DFT results

- rearranged fluorinated hex-La2O3(0001) carrying F and 6.7 adsorbed HF per nm², 1.20 nm² supercell: r2SCAN+rVV10 (remark: a rebuilt layer, which a real surface needn't reach; from a provisional projection) average ICOHP of the F-La bonds for added F coordinated to 2 La -3.26 eV, average F–La ICOBI of added F atoms coordinated to 2 La 0.38